DFT results

| Compound | Functional | Remark | Result |
|---|---|---|---|
| Hf2N2S(0001) on top of MgAl2Se4(0001) | r2SCAN+rVV10 | - | work of separation per unit area 0.27 J/m²; shortest interatomic distance across the interface 3.38 Å; interface dipole (ID) 0.12 eV |
| R-3m RbTmO2(10-14) on P63mc CdS(11-20) | r2SCAN+rVV10 | - | work of separation per unit area 0.66 J/m²; shortest interatomic distance across the interface 2.18 Å; interface dipole (ID) -1.95 eV |
| MgS(100) on top of CuBSe2(110) | r2SCAN+rVV10 | - | work of separation per unit area 0.33 J/m²; shortest interatomic distance across the interface 1.93 Å; interface dipole (ID) -0.92 eV |
| F-43m AlP(110) on Immm Sr2PdO3(001) | r2SCAN+rVV10 | - | work of separation per unit area 1.07 J/m²; shortest interatomic distance across the interface 1.82 Å; interface dipole (ID) 3.47 eV |
| Ba(110) in contact with rock salt-structured SrO(001) | r2SCAN+rVV10 | this method failed a lab check: a work of adhesion's change between two substrates | interface separation energy 0.38 J/m²; Wad (capped at 2γ_metal) 0.38 J/m²; Young's contact angle 92 deg |
| Ti2InN(0001) on top of AgI(111)B | r2SCAN+rVV10 | this method failed a lab check: work of separation | work of separation per unit area 2.55 J/m² |
| Im-3m Nb(110) on I4/mmm SrO2(001) | r2SCAN+rVV10 | this method failed a lab check: work of separation | work of separation per unit area 6.83 J/m² |
| TaRu(111) on top of monoclinic ZrO2(111) | r2SCAN+rVV10 | this method failed a lab check: work of separation | work of separation per unit area 2.45 J/m² |
| CdTe(110) on top of Bi2In4S9(001) | r2SCAN+rVV10 | - | work of separation per unit area 0.34 J/m²; shortest interatomic distance across the interface 2.65 Å; interface dipole (ID) 0.17 eV |
| Ru(0001) on top of Pd13Te3(111) | r2SCAN+rVV10 | - | work of separation per unit area 3.39 J/m²; shortest interatomic distance across the interface 2.60 Å; work function of Ru minus that of Pd13Te3 0.59 eV |
| cubic LaAlO3(100) on top of hexagonal GaN(11-20) | r2SCAN+rVV10 | - | work of separation per unit area 2.57 J/m²; shortest interatomic distance across the interface 1.87 Å; interface dipole (ID) -1.54 eV |
| MoO3(100) on top of La2SiO5(100) | r2SCAN+rVV10 | - | work of separation per unit area 0.42 J/m²; shortest interatomic distance across the interface 2.72 Å; interface dipole (ID) 1.59 eV |